Within LAK on r2SCAN geometries, a Ga atom (neighbours O at 1.86, 1.88, 1.92, 2.01, 2.12 and 2.17 Å; nearest metal Ga at 2.93 Å; 3.55 Å from the defect) at interstitial H (charge +1; as a hydroxyl; nearest metals Ga at 2.4 Å, Ga at 2.5 Å, Zn at 2.5 Å, Ga at 2.6 Å and Ga at 3.4 Å) in a-GaZnO (Ga:Zn = 2:1) (remark: such values missed their lab check; a learned potential made the glass; includes a lasting rearrangement of the glass) is found to have a quadrupole coupling C_Q of ⁷¹Ga of 29.3 MHz and a field-gradient asymmetry η of 0.62.

Within LAK on r2SCAN geometries, a Ga atom (bonded to 4 O; 3.93 Å from the defect) at an O vacancy (charge +2; the missing O was bonded to 2 Ga and 1 Zn; nearest metals Ga at 2.0 Å, Ga at 2.4 Å, Zn at 2.7 Å, Ga at 3.5 Å and Ga at 3.7 Å) in a-GaZnO (Ga:Zn = 1:1) (remark: such values missed their lab check; a learned potential made the glass) is found to have a quadrupole coupling C_Q of ⁷¹Ga of 24.9 MHz.

Within HSE06 on r2SCAN geometries, a Ga atom (bonded to 5 O; 3.26 Å from the defect) at an O vacancy (charge 0; the missing O was bonded to 3 Ga; nearest metals Ga at 1.5 Å, Ga at 1.6 Å, Ga at 2.1 Å, Ga at 3.3 Å and Ga at 3.4 Å) in a-InGaO (In:Ga = 1:5) (remark: such values missed their lab check; a learned potential made the glass) is found to have a quadrupole coupling C_Q of ⁷¹Ga of -16.8 MHz.

Within HSE06 on r2SCAN geometries, a Ga atom (bonded to 4 O at 1.80 to 1.88 Å) in amorphous In-Ga-Zn-O (In:Ga:Zn = 1:4:1) (defect-free, quenched sample 5) (remark: such values missed their lab check; a learned potential made the glass) is found to have a quadrupole coupling C_Q of ⁷¹Ga of -17.6 MHz.